First-principles data

* amorphous InGaZnO4 of low density (5.24 g/cm³), O atom (bonded to 2 In and 1 Ga; 2.73 Å from the defect) at an O vacancy (charge +2; the missing O was bonded to 1 In, 1 Ga and 1 Zn; nearest metals In at 2.3 Å, Zn at 2.4 Å, Ga at 2.8 Å, In at 3.1 Å and Ga at 3.4 Å): LAK on r²SCAN geometries (remark: such values missed their lab check; a learned potential made the glass) ¹⁷O C_Q 4.25 MHz